With r2SCAN+rVV10, we obtain for the (001) face of Ag1 As1 In2 Te2 (I4̄m2, no. 119) (remark: may be polar) a surface energy of 0.90 J/m2. Calculations on the (112̄2) face of As2 Mg1 O6 (P3̄1m, no. 162) with r²SCAN yield a surface energy of 1.14 J/m2. With r²SCAN, we obtain for the (11-1) surface of TiGeSi (C2/c) a surface energy of 1.34 J/m2. With r²SCAN, we obtain for the (103) face of S1 Te1 Zn2 (I4̄2d, no. 122) a surface energy of 0.51 J/m2.